Computed values

Formula & Space group & Case & Method & Remark & Result \\
\hline
gas-phase reaction MoO2Br2 + Si(OH)2(OSiH3)2 → MoO(OSi(OH)(OSiH3)2)(OH)Br2 & - & second reactant: a molecular model of a geminal silanol; surface modeled: silica & PW6B95-D3(BJ)//ωB97X-D3(BJ) & not checked against measurements & H(products) − H(reactants) at 298 K -37.4 kJ mol⁻¹ \\
amorphous SiO2 with 4.1 OH per nm² & - & RuO4 adsorbed on a full inhibitor layer of butanoic acid (bound by nPrCOOH + OH* → C4H7O2* + H2O; 3.4 per nm²), 1.45 nm² cell & transition-state theory on rev-vdW-DF2//r²SCAN+rVV10 & not checked against measurements; one patch of a glass that a learned potential made; the slab has a lower form; with estimated vibrations & k$_B$ T² d ln k$_{des}$/dT for molecular desorption at 250 °C 0.30 eV; lg(k$_{des}$/s⁻¹), molecular desorption, T = 150 °C 11.9; lg(k$_{des}$/s⁻¹), molecular desorption, T = 250 °C 12.6; lg(k$_{des}$/s⁻¹), molecular desorption, T = 350 °C 13.0 \\
dissociative electron capture by gaseous CHF$_2$OCH$_3$ to form the CHF$_2$⁻ anion and neutral OCH$_3$ & - & parent molecule: difluoromethyl methyl ether & CCSD(T)//ωB97X-D3(BJ) & not checked against measurements & thermodynamic threshold energy at 0 K 3.64 eV \\
Ti(N(CH$_3$)$_2$)2Cl$_2$* + AlH$_2$* → Ti(N(CH$_3$)$_2$)2Cl* + AlH$_2$Cl* on the Al-terminated γ-TiAl(110) surface & - & - & harmonic transition-state theory on rev-vdW-DF2 & this method missed its lab check on barriers & log10 of the forward rate constant in site⁻¹ s⁻¹ at 200 °C and unit coverages 7.1; log10 of the forward rate constant in site⁻¹ s⁻¹ at 300 °C and unit coverages 8.1; log10 of the forward rate constant in site⁻¹ s⁻¹ at 400 °C and unit coverages 8.8 \\
amorphous Al$_2$O$_3$ at 7.2 OH per nm² with surface O-WF$_5$* formed via O-H* + WF$_6$ → O-WF$_5$* + HF & - & H2 adsorbed, 1.11 nm² supercell & rev-vdW-DF2//r²SCAN+rVV10 & not checked against measurements; one patch of a glass that a learned potential made; the precursor's own reaction is doubtful; the slab has a lower form & molecular ΔE$_{ads}$ (negative for binding) -0.12 eV \\
*OH → *H + *O on Rh(111), O precoverage 11.9 atoms/nm² & - & surface cell area 1.01 nm² & optB88-vdW//rev-vdW-DF2 & the same calculation in rev-vdW-DF2 missed its lab check on clean surfaces' barriers & E$_{TS}$ − E$_{IS}$, with the adsorbed reactant as initial state 1.55 eV; reverse activation barrier from the separately adsorbed products 0.89 eV; change in apparent activation energy relative to the clean surface, both measured from the gas phase 1.31 eV \\
H-Ge(100) surface (2×1, 1 H on each dimer atom) & - & etch step (*Ge)GeF3 + HF(g) + HF(g) → *GeH + GeF4(g) + HF(g) (HF breaking the last Ge-Ge back bond, with a second HF as the proton's relay; once the site has reacted with 2 HF), 1.28 nm² surface cell & HSE06-D3(BJ)//r²SCAN+rVV10 & r2SCAN+rVV10 missed its lab check on barriers; a barrierless path may exist; other bonds change too; the products lie above the transition state; the saddle covers only part of the step & activation energy E$_a$ with respect to the adsorbed reactant state 1.82 eV; relative TS energy (separated reactants = 0) 1.16 eV \\
Zr$_7$P$_4$ & #12 & - & optB88-vdW//rev-vdW-DF2 & not checked against measurements & enthalpy of formation at 298 K from solid Zr and black phosphorus (harmonic approximation) -1.195 eV atom⁻¹ \\
rutile (TiO$_2$) & - & W$_{Ti}$, charge +1, spin 1/2, about D2h symmetry, nucleus: Ti with 6 O at 1.93 to 1.99 Å, 2.98 Å from the atom with the most spin, mean of 2 alike & r²SCAN on HSE06 geometries & - & ∫(ρ↑ − ρ↓) dV over the atom's Voronoi cell 0.058 electrons \\
monoclinic HfO2 & P21/c & vacancy of O, charge +1, spin 1/2, on the O site with 3 Hf at a mean 2.08 Å, about C1 symmetry, nucleus: Hf with 6 O at 2.03 to 2.22 Å, with the most spin & DD-PBE0 on HSE06 geometries & - & ∫(ρ↑ − ρ↓) dV over the atom's Voronoi cell 0.255 electrons \\
gas-phase dissociative electron attachment e⁻ + MoCl4(NEtMe) → MoCl4 + NEtMe⁻ & - & - & B2GP-PLYP-D3(BJ)//ωB97X-D3(BJ) & not checked against measurements & thermodynamic threshold energy at 0 K 1.55 eV \\
HfZrO4 & Cmmm & C on Hf's site & r²SCAN with HSE06 band edges + a polaron self-interaction correction & the host's gap may be too narrow; the carriers probably lie mostly on the host's atoms & (0/1+) level relative to the valence band maximum 0.79 eV; donor ionization energy (0/1+) 4.51 eV \\
monoclinic (P21/c) Hf0.25Zr0.75O2 with Ge on 3.12% of the cation sites & - & stress-free, one quasi-random Zr24Hf7GeO64 cell & r²SCAN+rVV10 & not checked against measurements & calculated band gap E$_g$ (counting any defect levels) 4.1 eV \\
gas-phase reaction Al(CH3)3 + Si(OH)(OSiH3)3 → Al(CH3)2(OH) + Si(CH3)(OSiH3)3 & - & second reactant: a molecular model of a lone silanol; surface modeled: silica & transition-state theory with Eckart tunneling on PW6B95-D3(BJ)//ωB97X-D3(BJ) & not checked against measurements & log10 of the bimolecular rate constant in cm³/(molecule·s) at 100 °C (high-pressure limit) -19.2; log10 of the bimolecular rate constant in cm³/(molecule·s) at 200 °C (high-pressure limit) -18.6; log10 of the bimolecular rate constant in cm³/(molecule·s) at 300 °C (high-pressure limit) -18.2; log10 of the bimolecular rate constant in cm³/(molecule·s) at 400 °C (high-pressure limit) -17.9 \\
gaseous W(OSi(CH3)(OSiH3)2)Cl4 & - & - & ωB97X-D3(BJ) & - & μ 3.82 D \\
Cl-covered Si(001)-2×1, strained by −3.0% in its plane & - & reaction H(g) + Cl* → HCl(g) (abstraction by a radical) at a surface Si atom, 2.22 nm² cell & transition-state theory on HSE06-D3(BJ)//r²SCAN+rVV10 with a ωB97M-V cluster correction & r2SCAN+rVV10 missed its lab check on barriers & log10 of the gas-surface reaction rate in s⁻¹ per free site at a reactant gas pressure of 1 Torr and 400 °C 1.9; log10 of the gas-surface reaction rate in s⁻¹ per free site at a reactant gas pressure of 1 Torr and 600 °C 2.8; log10 of the gas-surface reaction rate in s⁻¹ per free site at a reactant gas pressure of 1 Torr and 800 °C 3.5; log10 of the gas-surface reaction rate in s⁻¹ per free site at a reactant gas pressure of 1 Torr and 1000 °C 3.9 \\